Computed values

[LDA on PBEsol geometries] tetragonal W2N (#141), randomly placed Cl atoms on N sites, 12.0 defects per 100 lattice sites, i.e. 36% of the N sublattice (remark: the lattice partly rebuilt itself on relaxing; a cell changed shape, which a film might not allow; not fully relaxed): electronic density of states at the Fermi energy, N(EF) = 0.49 states/(eV atom)
[PBEsol] Mo (Im-3m), randomly placed Si atoms on Mo sites, 6.0 per 100 lattice sites: electronic density of states at the Fermi energy, N(EF) = 0.56 states/(eV atom)
[r2SCAN] cubic Nb (#229), free-standing 1.88 nm thick (110) film, number of atomic layers N = 8: electronic density of states at the Fermi energy, N(EF) = 1.31 states/(eV atom)
[PBEsol + non-self-consistent spin-orbit coupling on rescaled r2SCAN geometries] orthorhombic IrSi (#62), free-standing 0.47 nm diameter [010] nanowire, 4-atom Ir2Si2 repeat unit: electronic density of states at the Fermi energy, N(EF) = 0.606 states/(eV atom)